InGaZnO₄ (amorphous, low density, 5.24 g/cm³), Zn atom (bonded to 5 O; 3.39 Å from the defect) at interstitial H (charge -1; as H on metal; nearest metals In at 1.8 Å, In at 2.8 Å, Ga at 3.0 Å, Zn at 3.2 Å and In at 3.3 Å) / DFT (r2SCAN) (remark: such values missed their lab check; a learned potential made the glass; usually not the lowest form at this charge; includes a lasting rearrangement of the glass; the sign means little, as η is near 1) / quadrupole coupling C_Q of ⁶⁷Zn: -6.4 MHz / field-gradient asymmetry η: 0.90